Q: What does a mean-field microkinetic model on rev-vdW-DF2 (worse than guessing on published processes) give for thermal ALD of Ru on Ru(0001) from RuOF4, then HI, then H2 (doses: 10 Pa for 2 s then 100 Pa for 10 s then 100 Pa for 10 s, with 5 s purges) (remark: this model missed its lab check; depends on steps whose barriers are unknown; no growth of Ru; that may be false, as this functional puts deposition too far uphill; the outcome rests on a by-product's vapour pressure, which is very unsure)?
A: The net Ru gain per ALD cycle at a substrate temperature of 100 °C is 0.11 atoms/nm².

Task: estimate the r2SCAN+rVV10 result for dicobalt hexacarbonyl tert-butylacetylene adsorbed on amorphous HfO2 with 6.7 OH per nm² (molecular adsorbate, areal density 0.42 nm⁻²) (remark: one small patch, and a learned potential made the glass).
Answer: net Bader charge of the adsorbate -0.02 e and adsorption-induced vacuum level shift 0.09 eV

Q: What does r2SCAN+rVV10 with PBEsol's Born charges and ε∞ give for Ba-doped SrTiO3 perovskite (3 Ba replacing Sr per 4 f.u.) (lowest arrangement found, (111) film at 0% biaxial strain, space group Pm, pseudocubic axes a ≤ b ≤ c, single domain at 0 K and fixed strain) (remark: this method missed its lab check; for one orientation of the dopants; the cell is polar, so this may be a frozen ferroelectric's response; omits the quantum motion that keeps real SrTiO3 non-polar)?
A: The min. principal dielectric constant (static) is 39.0, the middle eigenvalue of the static dielectric tensor is 76.5 and the static dielectric constant ε_s (largest principal component) is 96.9.

Q: What does HISS give for a Ga dangling bond (backed by three N) with added H near the interface of SiO2 on the polar faces of GaN (depth 0.7 Å in the GaN, Ga-polar (0001) face against SiO2, interface 1) (remark: one site in one model; a lower structure may be missing; the passivant doesn't stay bonded at the defect; the defect moves or rebonds away from this site; not checked against measurements)?
A: The energy required to remove the H atom to a free neutral atom at fixed defect charge +1 is 1.06 eV.

Task: estimate the r2SCAN molecular dynamics result for one impact of a neutral 25 eV Ar atom on Mo(110), with half a layer of O in threefold hollows (2×1) (incident along the normal, aimed at a point 0.1 Å from the highest Mo atom, on a line that passes 1.77 Å from O 1.1 Å above the top and 1.78 Å from O 1.1 Å above the top, slab at 0 K, depths below the host's highest atom, negative above it) (remark: one trajectory, not a mean).
Answer: potential energy change at 144.2 fs 11.76 eV and potential energy change at 311.1 fs 7.77 eV

Q: What does r2SCAN with semicore states give for an O atom (bonded to 1 In and 4 Zn at 1.98 to 2.29 Å) in amorphous In-Zn oxide (In:Zn = 1:3) (defect-free, quenched sample 2) (remark: such values missed their lab check; a learned potential made the glass)?
A: The ¹⁷O quadrupolar coupling constant C_Q is -1.64 MHz.

Task: estimate the RPBE//r2SCAN+rVV10 result for the reaction O-H* + SiMe3(OMe) → O-SiMe2(OMe)* + CH4 (first ligand exchange) on α-cristobalite SiO2(101) with 4.9 Q3 silanols (single Si-OH) per nm² (in-plane supercell area 1.63 nm²) (remark: r2SCAN+rVV10 missed its lab check on barriers).
Answer: energy barrier measured from the adsorbed state 2.09 eV, TS energy vs. separated reactants 2.10 eV and reverse barrier from the adsorbed products 3.19 eV

Task: estimate the r2SCAN+rVV10 result for the etch step (*Si)2SiF2 + F(g) → (*Si)SiF3 + *Si• (F• breaking the Si-Si back bond; once the site has reacted with 1 F2) on Si(100)-(2×1) passivated with one F per dimer atom (two per dimer) (1.18 nm² slab cell) (remark: its electronic state is in doubt).
Answer: product-state length of the new Si-F bond 1.58 Å

Task: estimate the transition-state theory on rev-vdW-DF2//r2SCAN+rVV10 result for the reaction O-H* + Hf(NMe2)4 → O-Hf(NMe2)3* + HNMe2 (Hf(NMe2)4 = tetrakis(dimethylamido)hafnium) at a full inhibitor layer of aniline (bound by aniline + OH* → C6H6N* + H2O; 2.3 per nm²), less one molecule per cell, on hydroxylated monoclinic ZrO2 (-111) surface with a bridging OH density of 4.5 nm⁻² (A = 1.33 nm², P = 10 Pa) (remark: not checked against measurements; other bonds change too; with estimated vibrations).
Answer: log10 of the net turnover frequency in s⁻¹ at 150 °C, neglecting competing reactions 4.1, log10 of the net turnover frequency in s⁻¹ at 250 °C, neglecting competing reactions 4.1 and log10 of the net turnover frequency in s⁻¹ at 350 °C, neglecting competing reactions 3.4

Task: estimate the DFT-HSE06 result for a substitutional nitrogen impurity (N_O) in amorphous In-Ga-Zn-O of composition In:Ga:Zn = 3:1:2 (O site originally coordinated by Ga (1.95 Å) and three In (2.08, 2.19 and 2.27 Å)) (remark: a learned potential made the glass; not checked against measurements, and a related check on crystals missed; a single hole may be bound too weakly; one site in one model).
Answer: defect correlation energy U_eff -0.89 eV

Task: estimate the DFT-r2SCAN result for cleavage fracture along a (111) sheet of C_i defects in Al in No. 225 (C coverage 3.63 atoms nm⁻² or 1 per 4 primitive 1×1 cells, no net cell charge, cleavage through a 2.30 Å interlayer gap).
Answer: cleavage stress σ at an opening of 0.25 Å (unrelaxed) 11.1 GPa, cleavage stress σ at an opening of 0.45 Å (unrelaxed) 14.4 GPa, cleavage stress σ at an opening of 0.55 Å (unrelaxed) 14.7 GPa, cleavage stress σ at an opening of 0.65 Å (unrelaxed) 14.6 GPa, cleavage stress σ at an opening of 0.9 Å (unrelaxed) 13.0 GPa and cleavage stress σ at an opening of 1.4 Å (unrelaxed) 7.86 GPa

Task: estimate the r2SCAN ΔSCF result for a Zn atom (neighbours O at 1.89, 1.95, 2.01 and 2.02 Å; nearest metal In at 2.93 Å) in reduced-density amorphous InGaZnO4 (ρ = 5.53 g cm⁻³) (quenched sample no. 8, free of defects) (remark: not checked against measurements; a learned potential made the glass).
Answer: Zn 2p core-level binding energy shift relative to the Zn average in the defect-free film -0.38 eV

Q: What does r2SCAN on HSE06 geometries give for a Ti vacancy (V_Ti) in anatase TiO2 in No. 141 (charge -1, spin 1/2, about Cs symmetry, nucleus: Ti with 6 O at 1.85 to 2.04 Å, 2.04 Å from the atom with the most spin) (remark: this charge is never the stable one; the state is in doubt; in a test radical the isotropic part was over 25% off the all-electron value)?
A: The A_iso(⁴⁷Ti) is 4.27 MHz and the ⁴⁷Ti anisotropic hyperfine coupling b (A∥ = a + 2b) is 0.47 MHz.

Q: What does DFT-r2SCAN give for an O atom (bonded to 1 Ga and 2 Zn; 2.40 Å from the defect) at interstitial H (charge +1; as a hydroxyl; nearest metals Ga at 2.4 Å, Zn at 2.6 Å, Zn at 2.8 Å, Ga at 2.8 Å and In at 3.0 Å) in amorphous indium gallium zinc oxide with an atomic ratio of In:Ga:Zn = 1:1:2 (remark: such values missed their lab check; a learned potential made the glass)?
A: The ¹⁷O quadrupolar coupling constant C_Q is 5.24 MHz and the electric field gradient asymmetry parameter is 0.30.

Task: estimate the PBEsol at r2SCAN's lattice result for Si replacing Zn (Si_Zn) in ZnO (charge +2, C3v symmetry, local vibrational mode: the 3rd highest of 3, mostly of atoms other than the defect's Si) (remark: its lab check passed, but had no case like this).
Answer: ν_harm 738 cm-1

Q: What does PBEsol on rescaled r2SCAN geometries give for an unsupported (10-10) film with a thickness of 0.84 nm, made of MoP in No. 187 (6 atomic planes, top and bottom surfaces differ, upper one terminated by P) (remark: not checked against measurements)?
A: The formation energy per atom relative to the parent bulk crystal at 0 K is 0.519 eV atom⁻¹ and the effective surface energy γ_eff at 0 K (excess energy per nominal area) is 2.46 J m-2.

Q: What does DFT-r2SCAN give for Mo at the Σ11 (113)[1-10] symmetric tilt grain boundary in fcc Cu (substituting for Cu, 1.18 solute atoms per nm²) (remark: the functionals differ on the solute's moment)?
A: The magnetic moment of the Mo solute is 1.00 μB.

Task: estimate the r2SCAN+rVV10 result for monoclinic (P21/c) Hf0.5Zr0.5O2 with Al on 3.12% of the cation sites and Ta on 3.12% of the cation sites (stress-free, one quasi-random Hf15Zr15AlTaO64 cell) (remark: not checked against measurements).
Answer: energy above the polar orthorhombic phase (Pca2_1) -40.8 meV per formula unit

Q: What does DFT-r2SCAN give for Sc-doped layered hexagonal GaN (50% of cation sites, layers held flat) (σ = 0, single SQS configuration, Ga24Sc24N48) (remark: not checked against measurements)?
A: The ΔE vs. wurtzite (B4) is 90.6 meV per formula unit.

Q: What does transition-state theory on HSE06-D3(BJ)//r2SCAN+rVV10 (no better than guessing on published processes) give for the initial uptake of (benzene)(1,3-cyclohexadiene)ruthenium with no inhibitor on amorphous Si3N4 (4.3 NH2 and 4.3 NH per nm²) relative to amorphous SiO2 (4.1 OH per nm²) (at 10 Pa precursor) (remark: r2SCAN+rVV10 missed its lab check on sticking probabilities; first steps on ideal surfaces, not a film's selectivity; one patch of a glass that a learned potential made; the limits are for a further step that takes 1 s or no time; the slab has a lower form; this approach missed its lab check on selectivity; uptake on Si3N4 may be too low; uptake on SiO2 may be too low)?
A: The lower limit of the base-10 logarithm of the rate of uptake on Si3N4 relative to that on SiO2 at 150 °C is -17.8, the lower limit of the base-10 logarithm of the rate of uptake on Si3N4 relative to that on SiO2 at 250 °C is -17.1, the lower limit of the base-10 logarithm of the rate of uptake on Si3N4 relative to that on SiO2 at 350 °C is -15.8, the upper limit of log10 of the uptake rate on Si3N4 over that on SiO2 at 150 °C is -11.4, the upper limit of log10 of the uptake rate on Si3N4 over that on SiO2 at 250 °C is -6.4 and the upper limit of log10 of the uptake rate on Si3N4 over that on SiO2 at 350 °C is -3.1.

Q: What does r2SCAN-D4//ωB97X-D3(BJ) give for the gas-phase dissociation MoO2(OMe)2 → MoO(OMe)2 + O (remark: not checked against measurements; a ground state's spin is unsure)?
A: The bond dissociation energy at 0 K is 7.05 eV.

Q: What does r2SCAN with spin–orbit coupling give for W (r2SCAN-relaxed structure)?
A: The product of bulk resistivity and electron mean free path, ρ₀λ, for constant mean free path is 10.2 ×10⁻¹⁶ Ω m².

Task: estimate the DFT-HSE06 result for La/Ta co-substituted Pca2₁ ZrO2 (La on 3.12% of cation sites, Ta on 3.12% of cation sites) (σ = 0, single SQS configuration, Zr30LaTaO64).
Answer: one third of the trace of the static dielectric tensor at fixed strain 25.8, static dielectric tensor component ε_11 at fixed strain, with 1 along the long axis a 21.6, ε_b at fixed strain (static) 28.1 and static dielectric tensor component ε_33 at fixed strain, with 3 along the polar axis c 27.8

Q: What does DFT-r2SCAN give for interstitial H at the Σ3 (112)[1-10] symmetric tilt grain boundary in L12 Al3Sc (1.22 solute atoms per nm²)?
A: The nearest-neighbour H–Al spacing (minimum) is 1.85 Å, the nearest-neighbour H–Sc spacing (minimum) is 1.95 Å, the Bader charge of the H solute is -0.89 e and the normal expansion relative to the clean grain boundary is 0.04 Å.

Task: estimate the HSE06+rVV10 on r2SCAN+rVV10 geometries result for one Cr atom on free-standing monolayer 1H-MoS2 with O substituting both S atoms of one column (adsorbed state, 81-atom supercell of the sheet).
Answer: HOMO level, with the atom-side vacuum level as zero -5.44 eV and LUMO energy relative to the vacuum level on the atom's side -4.01 eV

Q: What does ωB97M-V/SMD//B3LYP-D4 with no outer waters give for the aqueous conversion of [RuOF4(H2O)] (octahedral, triplet) to [RuOF4(H2O)] (octahedral, singlet) (remark: not checked against measurements)?
A: The Gibbs energy change under standard-state conditions at 25 °C is -11.6 kJ mol⁻¹.

Task: estimate the LAK ΔSCF on r2SCAN geometries result for an added F atom (bonded to 2 Hf at 2.06 to 2.26 Å and 1 Ti at 2.16 Å; 2.0 Å into the monoclinic HfO2(010) from the electrode's outer plane) at interstitial F (2.0 Å into the monoclinic HfO2(010) from the electrode's outer plane) in a stack of TiN(001)/monoclinic HfO2(010)/TiN(001) capacitor (remark: atoms' shifts narrowly missed their lab check; one small model of the interface; the stack has a lower, rebuilt form; includes a wider rearrangement of the stack; atoms move off their sites; the oxide's binding energies are probably too high).
Answer: F 1s core-level binding energy referenced to E_F and calibrated against one experimental peak 687.24 eV

Task: estimate the HSE06+rVV10 on r2SCAN+rVV10 geometries result for one Ti atom on free-standing monolayer h-BN with a Stone-Wales defect (where it lands from above, in a periodic sheet of 72 atoms) (remark: the atom heals the defect).
Answer: HOMO level, with the atom-side vacuum level as zero -3.79 eV and LUMO energy relative to the vacuum level on the atom's side -2.31 eV

Q: What does DFT-HSE06 give for an added O atom (bonded to 1 H at 0.97 Å and 1 Si at 1.63 Å with an angle of 120°; 0.3 Å into the amorphous Si4O5N2 from the interface) at a Si dangling bond (backed by three Si, a model of the Pb1 centre) with added OH (charge 0; 0.1 Å into the amorphous Si4O5N2 from the interface) in a stack of Si(001) with an overlayer of Si4O5N2 (remark: one small model of the interface)?
A: The ground-state IAO charge of O is -0.82 e.

Q: What does HSE06 on r2SCAN geometries give for the 4H polytype of SiC (P6₃mc) with indium substituted for 6.25% of its silicon atoms (3.0×10²¹ dopants per cm³) (dopants: neutral and periodic, site: hexagonal, neighbors: 4 C, lattice: undoped r2SCAN, site symmetry: 3m, SOC: off) (remark: not checked against measurements; another form is close in energy, and other methods may prefer it; its carriers are neither clearly free nor bound)?
A: The shift on doping of the fourth-lowest level into which the conduction band edge splits (minority spin) is 0.551 eV and the spectral weight of the fourth-lowest level into which the conduction band edge splits (minority spin) is 9 %.

Task: estimate the DFT-HSE06 result for an adatom of F on the S face on free-standing monolayer MoSSe (Janus 2H) (remark: not checked against measurements).
Answer: neutral defect formation energy referenced to F2 gas -0.32 eV

Q: What does r2SCAN+rVV10 give for the reaction O-[C3H9Si]* + MoO2Cl2 → O-MoOCl2(O[C3H9Si])* at a full inhibitor layer of (diethylamino)trimethylsilane (bound by SiMe3(NEt2) + H* → SiC3H9* + C4H11N; 2.7 per nm²) on amorphous Al2O3 with 7.2 OH per nm² (1.11 nm² cell) (remark: not checked against measurements; one patch of a glass that a learned potential made; the slab has a lower form)?
A: The apparent activation energy relative to the separated reactants is 0.81 eV, the reaction barrier from the adsorbed state is 1.41 eV and the reaction energy before product desorption, relative to the separated reactants is -0.51 eV.